formula; symmetry; theory; remark; energy of mixing from Zr3TaC and Ge3TaC in the Pm-3m structure [meV/atom]
ZrGe₅Ta₂C₂; I4/mmm, tetragonal; r2SCAN; doubtful: the cell and its end members may not have kept one structure; -149.1